Calculated properties

According to r2SCAN+U, Ca2CoSbO6 (space group P21/m) has a splitting between the top valence band and the next same-spin band of 0.00 eV.
According to r2SCAN+U, KNi3(PO4)(P2O7) (space group P21/c) has a splitting between the top valence band and the next same-spin band of 0.00 eV.
According to r2SCAN, Cm(IO3)3 (space group P21/c) has a splitting between the top valence band and the next same-spin band of 0.00 eV.
According to r2SCAN, La4FeSb2S10 (space group Pbcm) has a splitting between the top valence band and the next same-spin band of 0.13 eV.
According to r2SCAN+U, Cs2MnV2O6Br2 (space group Cmm2) has a splitting between the top valence band and the next same-spin band of 0.20 eV.
According to r2SCAN+U, Gd3UO7 (space group P-1) has a splitting between the top valence band and the next same-spin band of 0.33 eV and a ΔE to VB top of opposite spin of 1.17 eV.
At the r2SCAN+U+rVV10 level, CsVI3 (space group P63/mmc) shows a splitting between the top valence band and the next same-spin band of 0.00 eV.
According to r2SCAN+rVV10, RbUS3 (space group Pm-3m) has a splitting between the top valence band and the next same-spin band of 0.00 eV.
At the r2SCAN level, CuMnGaSe3 (space group Cm) shows a splitting between the top valence band and the next same-spin band of 0.23 eV.
According to r2SCAN+rVV10, La3MnGaSe7 (space group P63) has a splitting between the top valence band and the next same-spin band of 0.00 eV.
At the r2SCAN+U level, Cr2Ti3Sn(PO4)6 (space group P1) shows a splitting between the top valence band and the next same-spin band of 0.47 eV and a ΔE to VB top of opposite spin of 0.10 eV.
At the r2SCAN+U+rVV10 level, LiTl3Mn2Cl8 (space group P-3m1) shows a splitting between the top valence band and the next same-spin band of 0.00 eV.
At the r2SCAN level, CsRe(PO4)2 (space group P-3) shows a splitting between the top valence band and the next same-spin band of 0.06 eV.
At the r2SCAN+U level, LiBaCeBr6 (space group P-31c) shows a splitting between the top valence band and the next same-spin band of 0.00 eV and a ΔE to VB top of opposite spin of 1.40 eV.
At the r2SCAN level, Cs2RbFe(CN)6 (space group P21/c) shows a splitting between the top valence band and the next same-spin band of 0.00 eV and a ΔE to VB top of opposite spin of 0.60 eV.
According to r2SCAN+rVV10, NpSCl (space group Pmmn) has a splitting between the top valence band and the next same-spin band of 0.14 eV.